formula; space group; system; measured; theory; remark; E_f [eV/atom]
As2CaPd2; I4/mmm; -; -; PBEsol; -; -0.75
rock-salt PbSe; Fm-3m; -; formation enthalpy = -103 kJ/mol (cubic); PET-MAD-S 1.6 (machine-learned potential); -; -0.69
alpha-platinum(IV) oxide; P-3m1; -; PtO2 (phase not stated): formation enthalpy = -133.3 kJ/mol; SevenNet-l3i5+D3(BJ) (machine-learned potential); -; -0.42
Cl6Li2Re; R-3; -; -; PBE+D3(BJ); -; -1.30
HfSe8Ta2Zr; P2/m; -; -; rev-vdW-DF2; -; -1.05
HfS2Se2Sn; Pm; 2D form, 1 layer; -; LDA; doubtful: it includes the strain energy of another functional's geometry; -0.85
S2Se2SnTi; C2/m; -; -; PBE+D3(BJ); -; -0.79
GeHfTe4; Cmc21; -; -; LDA; doubtful: it includes the strain energy of another functional's geometry; -0.46
L12 lanthanum tristannide; Pm-3m; -; formation enthalpy = -253 kJ/mol, or -0.655 eV/atom (AuCu3 type, 298 K, calorimetry); vdW-DF; doubtful: it includes the strain energy of another functional's geometry; -0.42
CoNiSi4; C2/m; -; -; PBEsol; -; -0.56
Cl3In4N3; Cm; -; -; LDA; doubtful: it includes the strain energy of another functional's geometry; -0.32
AsIn3PSb; Pmm2; -; -; r²SCAN; -; -0.31
AgNa2Sb; Cmcm; -; -; r²SCAN; doubtful: it includes the strain energy of another functional's geometry; -0.45
BrPZn2; R3m; -; -; revPBE+D3(BJ); doubtful: it includes the strain energy of another functional's geometry; -0.40
HSi; P-3m1; 2D form, 1 layer; -; r²SCAN+D3(BJ); -; 0.08
K2Na2H4Se3S; Cm; -; -; r²SCAN; -; -0.77